DFT results

ordered Mg0.5Cd0.25Zn0.25O [I-42m] by HSE06 → mean electron effective mass 0.30 electron masses